Calculated properties

- α-cristobalite SiO2(101) surface with a single-silanol density of 4.9 nm⁻², reaction O-Mn(C5H5)* + H2O → O-Mn(OH)* + CpH (co-reactant's ligand exchange; following O-H* + MnCp2 → O-Mn(C5H5)* + CpH; the grafted Mn is bonded to one O and one OH of the surface), 1.63 nm² supercell: transition-state theory on rev-vdW-DF2//r²SCAN+rVV10 (remark: r2SCAN+rVV10 missed its lab check on barriers; a lower path may exist; the products lie above the transition state; the reference surface isn't in its lowest form; the reference surface relaxed to a lower form) log10 of the rate of crossing the barrier in s⁻¹ (from the gas at 1 Torr, per free site, 100 °C) 3.7, log10 of the rate of crossing the barrier in s⁻¹ (from the gas at 1 Torr, per free site, 200 °C) 3.3, log10 of the rate of crossing the barrier in s⁻¹ (from the gas at 1 Torr, per free site, 300 °C) 3.0, log10 of the rate of crossing the barrier in s⁻¹ (from the gas at 1 Torr, per free site, 400 °C) 2.9, log10 of the rate constant of crossing the barrier in s⁻¹ (from the adsorbed state, 100 °C) 6.8, log10 of the rate constant of crossing the barrier in s⁻¹ (from the adsorbed state, 200 °C) 8.0